{"compound": "AlSnS2", "space_group": "No. 166", "system": "(11-20) slab, 3.5 Å thick film", "method": "DFT (PBEsol)", "remark": "doubtful", "E_vac − EF [eV]": 4.9}
{"compound": "CsCl2", "space_group": "No. 139", "system": "(1 1 0) slab, 10.0 Å thick film", "method": "DFT (PBEsol)", "γ_surf [J/m^2]": 0.1}